{"formula": "LaCuP2", "sg": "P4/nmm, No. 129", "xc": "r²SCAN+rVV10", "highest Drude plasma frequency along any direction [eV]": 6.09, "largest minus smallest principal plasma frequency [eV]": 5.11}
{"formula": "anti-CdI2-type Ti2O", "xc": "r²SCAN+rVV10", "highest Drude plasma frequency along any direction [eV]": 4.80, "largest minus smallest principal plasma frequency [eV]": 1.60}
{"formula": "Ca2InN", "sg": "Cmcm, No. 63", "xc": "r²SCAN+rVV10", "highest Drude plasma frequency along any direction [eV]": 3.96, "largest minus smallest principal plasma frequency [eV]": 3.39}
{"formula": "Pa3Ir", "sg": "I-42m", "xc": "DFT-r2SCAN", "highest Drude plasma frequency along any direction [eV]": 2.63, "minimum ρλ over the transport axes [10⁻¹⁶ Ω m²]": 13.0, "(ρλ)_max (worst axis) [10⁻¹⁶ Ω m²]": 28.0, "Fermi velocity [10⁵ m/s]": 1.56}
{"formula": "Fe3Pt2Ga", "sg": "Cmmm", "xc": "r²SCAN+rVV10", "highest Drude plasma frequency along any direction [eV]": 5.98, "majority-minus-minority spin difference in the squared Drude plasma frequency Δ(ω_p²) [eV²]": 21.0}
{"formula": "RbIn3", "sg": "P4/nmm", "xc": "r²SCAN+rVV10", "highest Drude plasma frequency along any direction [eV]": 4.40, "largest minus smallest principal plasma frequency [eV]": 2.48}
{"formula": "KPd2H4", "sg": "I4/mmm", "xc": "r²SCAN+rVV10", "highest Drude plasma frequency along any direction [eV]": 5.47, "largest minus smallest principal plasma frequency [eV]": 4.97}
{"formula": "CaZn", "sg": "Cmcm", "xc": "r²SCAN+rVV10", "highest Drude plasma frequency along any direction [eV]": 6.17, "largest minus smallest principal plasma frequency [eV]": 2.43}
{"formula": "HfTaPb5Te", "sg": "P4/nmm, No. 129", "xc": "r²SCAN+rVV10", "highest Drude plasma frequency along any direction [eV]": 5.80, "largest minus smallest principal plasma frequency [eV]": 4.33}
{"formula": "MgRhH", "sg": "P4/mmm, No. 123", "xc": "r²SCAN+rVV10", "highest Drude plasma frequency along any direction [eV]": 7.39, "largest minus smallest principal plasma frequency [eV]": 2.33}
{"formula": "Ti2Au2Cd5", "sg": "I4/mmm, No. 139", "xc": "r²SCAN+rVV10", "highest Drude plasma frequency along any direction [eV]": 5.90, "largest minus smallest principal plasma frequency [eV]": 2.85}
{"formula": "NaSr2Sn3", "sg": "Cmcm", "xc": "r²SCAN+rVV10", "highest Drude plasma frequency along any direction [eV]": 3.58, "largest minus smallest principal plasma frequency [eV]": 2.81}